{"formula": "Ta-Mn-Ru compound Ta3MnRu2", "case": "(110)-oriented slab, slab thickness of about 9 Å", "xc": "DFT-PBEsol", "remark": "doubtful", "DOS near EF (about ±0.2 eV) [states/eV per atom]": 0.854}
{"formula": "Sr2YS3", "sg": "P-3m1", "case": "(10-10) surface, 10.5 Å film", "xc": "r²SCAN+D3(BJ)", "surface formation energy [J m⁻²]": 1.1}
{"formula": "Ca-La-Zn-Ga compound Ca2LaZn2Ga2", "sg": "R-3m, #166", "case": "(11-20) face, 8.8 Å thick", "xc": "r²SCAN+D3(BJ)", "remark": "doubtful: it includes the strain energy of another functional's geometry", "surface formation energy [J m⁻²]": 1.2}
{"formula": "Au-Ag-Ga compound Au5Ag6Ga", "sg": "Immm, #71", "xc": "MACE-MPA-0 (machine-learned potential)", "minimum optical phonon frequency ω_min at the Γ point (imaginary modes negative) [cm-1]": 42.64}
{"formula": "calcium silver nitride Ca6Ag16N", "sg": "Im-3m, #229", "xc": "TASK", "DOS near EF (about ±0.4 eV) [states/eV per atom]": 0.320}
{"formula": "ScTeSe4", "sg": "C2/m, #12", "xc": "mBEEF", "remark": "doubtful: it includes the strain energy of another functional's geometry", "heat of formation [eV atom⁻¹]": -0.6}
{"formula": "In3Ga3PSb5", "sg": "Pmm2, #25", "case": "neutral Ga on the Sb site (Ga_Sb) (site 2 of 3), 24 atoms/cell", "xc": "rev-vdW-DF2", "DOS near EF (about ±0.4 eV) [states/eV per atom]": 0.270}
{"formula": "scandium copper gallium oxide ScCu4Ga3O8", "sg": "P2/m, #10", "case": "neutral O vacancy (V_O) (site 3 of 4), 32-atom cell, μi = μi(pure element)", "xc": "DFT-r2SCAN", "formation energy [eV]": 5.3}
{"formula": "GaAl5As6", "sg": "P-4m2", "case": "Ge substituting for Ga, 1 in 4", "xc": "DFT-PBEsol", "remark": "doubtful", "total spin moment ms of the cell [Bohr magnetons]": 0.182, "maximum site-projected spin moment [Bohr magnetons]": 0.026}
{"formula": "HgAs2", "sg": "P-3m1", "case": "(11-20) surface, 9.2 Å film", "xc": "DFT-r2SCAN", "calculated bandgap energy [eV]": 0.8}
{"formula": "BaIrGa2", "sg": "R-3m", "case": "(11-20) surface, 8.6 Å film", "xc": "DFT-HSE06", "DOS near EF (about ±0.2 eV) [states/eV per atom]": 0.549}
{"formula": "cobalt hafnium silicide Co2Hf3Si4", "sg": "C2/m, #12", "case": "(110) face, 14.2 Å thick", "xc": "MACE-MPA-0 (machine-learned potential)", "surface formation energy [J m⁻²]": 2.1}